| formula | system | functional | remark | C_Q (e²qQ/h) of ¹¹⁵In [MHz] |
|---|---|---|---|---|
| In2O3 with an amorphous structure | In atom (bonded to 6 O; 3.97 Å from the defect) at an O vacancy holding two H (charge 0; as two H on metals; the missing O was bonded to 4 In; nearest metals In at 2.0 Å, In at 2.2 Å, In at 2.3 Å, In at 2.6 Å and In at 3.7 Å) | LAK on r2SCAN geometries | such values missed their lab check, which had only other elements; a learned potential made the glass | -115 |